Calculations on Cs$_2$NaAuCl$_6$ (I4/mmm) ((110) in-plane biaxial strain of -1.2%) with HSE06@PBE yield a theoretical band gap of 2.12 eV.